Simulation summary

## MgPdRhZn (F-43m, #216)
MACE-MPA-0 (machine-learned potential) results
lowest optical phonon at the zone centre (negative if imaginary): 144.8 cm⁻¹

## BeZn2Te3 (Cmc21)
DFT-r2SCAN results
theoretical band gap: 2.23 eV

## Ga₂In₂SSe₃ (Pm, #6), (001) plane strained biaxially by -3%, remaining dimensions unchanged
rVV10 results
theoretical smallest direct gap: 0.621 eV

## O₆PbSrTe (P312, #149)
DFT-PBEsol results
mean electron mass: 0.41 electron masses

## AlBr₆Cs₂Na (Fm-3m, #225)
DFT-PBEsol results
mean electron mass: 0.33 electron masses

## Cu₂NiSn₂ (P-6m2, #187), lattice parameters set to PdCu₂Sn₂ values
DFT-r2SCAN results
lowest optical phonon at the zone centre (negative if imaginary): 65.07 cm⁻¹

## F₄Si (I-43m, #217), 8 GPa
r2SCAN+D3(BJ) results
remark: without LO-TO splitting
top optical phonon: 992 cm⁻¹

## Co₂Cu₂LaNi (Cccm, #66)
PET-OMat-S (machine-learned potential) results
transverse speed of sound in a polycrystal: 2.412 km/s
elastic Debye temperature: 327.2 K

## rutile O₂V (P4₂/mnm, #136), under biaxial strain of +0.75% in the (110) plane
DFT-HSE06 results
remark: doubtful: the result may have an error that comes from the set-up or the analysis; without LO-TO splitting
top optical phonon: 784 cm⁻¹
expt.: unstrained O2V (low-temperature phase, P21/c): highest zone-centre phonon = 710 cm⁻¹ (infrared-active, E perpendicular to a_m, infrared spectroscopy)

## Nb3Rh (Pm-3n), -0.5% uniaxial strain along [110]
DFT-PBEsol results
lowest optical phonon at the zone centre (negative if imaginary): 107.5 cm⁻¹

## Pt₅Tl (Cmmm, #65)
BLYP results
volume: 17.9 Å³ per atom

## CsKCa2P2 (P4mm)
TASK results
mean electron mass: 0.93 electron masses

## MgPdSn (F-43m, #216)
HSE03 results
elastic constant C44: 28.26 GPa
Poisson's ratio (Hill average): 0.347
longitudinal speed of sound in a polycrystal: 4.277 km/s
transverse speed of sound in a polycrystal: 2.072 km/s
elastic Debye temperature: 251.6 K

## Ag₄S₅Se₃Si₂Zn₂ (P1, #1), under uniaxial strain of +1.5% in the [100] direction
r2SCAN+SOC results
theoretical band gap: 1.85 eV

## ordered W₀.₅Mo₀.₅Pt (Pmmm, #47), lattice parameters set to WMoRh₂ values
DFT-HSE06 results
theoretical band gap: 0.00 eV

## Al2B3N5 (I-4m2), at 10 GPa
SCAN results
volume: 7.3 Å³ per atom

## BaZnO2 (Cmcm), +2% biaxial strain in the (010) plane, other dimensions held
DFT-PBEsol results
static permittivity: 22.6

## CaPt2SiGe (I4mm)
DFT-r2SCAN results
density of states within about 0.2 eV of the Fermi level: 0.470 states/eV per atom
Drude plasma energy (mean over directions): 5.428 eV
Drude plasma energy (in the basal plane): 5.620 eV
Drude plasma energy (along c): 5.022 eV
resistivity times mean free path, ρλ (mean over directions): 11.52 10⁻¹⁶ Ω m²
resistivity times mean free path, ρλ (in the basal plane): 10.28 10⁻¹⁶ Ω m²

## Hg₂Se₃TeZn₂ (Pm, #6), lattice parameters set to Cd₂Zn₂Se₃Te values
DFT-PBEsol results
theoretical band gap: 0.00 eV

## ordered Cd₀.₂Zn₀.₈S (R3m, #160)
DFT-PBEsol results
long-wavelength refractive index (mean over directions): 2.482

## MoSiW₂ (Ama2, #40), lattice parameters set to V₂MoSi values
HSEsol results
theoretical band gap: 0.00 eV

## CdPSeTe₂ (C2/m, #12)
r2SCAN+D3(BJ) results
hole mass (harmonic mean over directions): 0.571 m_e

## Ag₂CuNbTe₄ (P-42m, #111)
DFT-PBEsol results
long-wavelength refractive index (mean over directions): 2.982

## ordered Sn₀.₅Si₀.₅O₂ (I-4, #82), 5 GPa
DD-RSH-CAM results
theoretical smallest direct gap: 7.521 eV